DFT results

r2SCAN predicts that Zr2GaN (P6_3/mmc) has a ρ_calc of 6.86 g/cm³, a cohesion energy of 6.02 eV atom⁻¹ and a DOS(EF) of 0.308 per eV per atom.

r2SCAN predicts that LiCaGaF6 (P-31c) has a ρ_calc of 3.53 g/cm³, an energy above the convex hull of competing phases of -20 meV atom⁻¹ and a cohesion energy of 4.75 eV atom⁻¹.

r2SCAN gives Zr5Ge2As2 (Cmce) a ρ_calc of 7.10 g/cm³, an energy above the convex hull of competing phases of -14 meV atom⁻¹, a cohesion energy of 5.77 eV atom⁻¹ and a DOS(EF) of 0.29 per eV per atom.

Experiment gives MgAs4 (P41212) a density of 4.62 g/cm³. r²SCAN+rVV10 predicts that MgAs4 (P4_12_12) has a ρ_calc of 4.65 g/cm³, an energy above the convex hull of competing phases of -43 meV atom⁻¹ and a cohesion energy of 3.11 eV atom⁻¹.